DFT results

Task: estimate the r2SCAN+rVV10 result for GaN (10-10) slab with every top Ga bonded to one NH2 and every top N to one H, plus 1.0 adsorbed HCl per nm² (0.99 nm² supercell).
Answer: ΔE_vac vs. the unmodified surface (referenced to the potential deep in the slab) 0.81 eV

Q: What does HSE06//r2SCAN+rVV10 give for H-passivated Ge(111), one H per top Ge, with 7.2 nm⁻² O added by adsorption (1.25 nm² supercell) (remark: r2SCAN+rVV10 missed its lab check on level shifts)?
A: The ΔE_vac vs. the unmodified surface (referenced to the potential deep in the slab) is 0.61 eV.